Simulation summary

Q: What does rVV10 give for C2ZnN2Se2 (P21/c)?
A: The maximum zone-centre vibrational frequency of the computational cell is 2089 cm^-1.

Q: What does HSE06 hybrid DFT give for InMnVF6 (P312, trigonal)?
A: The net magnetic moment μ is 0.78 μB per atom.